Computed values

According to r2SCAN, a (101) slab of L10 CoNi (CoNi-terminated, with CoNi beneath) has a vacuum work function of 5.0 eV.

According to RPA+ on HSE06's orbitals, interstitial fluorine (F<sub>i</sub>) diffusion in zincblende GaAs (q = -1) (remark: not checked against measurements) has a migration energy for three-dimensional diffusion of 1.07 eV.

According to r2SCAN, a randomly mixed alloy of Sr<sub>4</sub>Hf<sub>1.429</sub>Ti<sub>1.571</sub>O<sub>10</sub> [I4/mmm, no. 139] has an atomic volume of 13 A^3/atom.

At the HSE06 level, a lithium atom occupying a gallium lattice site neighboring a fluorine atom occupying a nitrogen lattice site (LiGa–FN) in wurtzite GaN shows an E<sub>b</sub> (F<sub>N</sub><sup>2+</sup> + Li<sub>Ga</sub><sup>-</sup> → (F<sub>N</sub>–Li<sub>Ga</sub>)<sup>+</sup>, energy cost of separating the pair) of 2.02 eV and an E<sub>b</sub> (F<sub>N</sub><sup>2+</sup> + Li<sub>Ga</sub><sup>2-</sup> → (F<sub>N</sub>–Li<sub>Ga</sub>)<sup>0</sup>, energy cost of separating the pair) of 2.88 eV.